LDA predicts that BaMgTe2 [P4/mmm] (remark: doubtful: the cell and its end members may not have kept one structure) has an energy of mixing from BaTe and MgTe in the Fm-3m structure of 247.6 meV/atom.

PET-OMAD-S (machine-learned potential) gives Ba3MgTe4 [Pm-3m] (remark: doubtful: the cell and its end members may not have kept one structure) an energy of mixing from BaTe and MgTe in the Fm-3m structure of 136.0 meV/atom.

r2SCAN gives BaMg3Te4 [Pm-3m] (remark: doubtful: the cell and its end members may not have kept one structure) an energy of mixing from BaTe and MgTe in the Fm-3m structure of 245.6 meV/atom.